First-principles data

Within WC, Ni₂BaSi(112̄0) [R3̄m] (12.0 Å film) is found to have a calculated band gap of 0.0 eV.
Within hybrid DFT (HSE06), Ba4GeBr4 [C2/m] is found to have a calculated band gap of 0.9 eV.
In₂Pt₄YCa(112̄0) [P6̄m2] (6.8 Å film) was studied in hybrid DFT (HSE06), where its calculated band gap equals 0.0 eV.
Within hybrid DFT (HSE06), BiPtLa(112̄0) [P6₃mc] (7.1 Å film) is found to have a calculated band gap of 0.2 eV.
LaAu3Ge [Cm] was studied in hybrid DFT (HSE06), where its calculated band gap equals 0.0 eV.
Within LAK, SnIrSe(110) [P2₁/c] (8.6 Å film) is found to have a calculated band gap of 0.0 eV.
Co₅Fe(110) [P4/mmm] (5.2 Å film) was studied in DFT (PBEsol), where its calculated band gap equals 0.0 eV.
Within GW (G0W0 from r2SCAN), SnGaAl₄La₃O₁₄ [C2] is found to have a calculated band gap of 6.2 eV.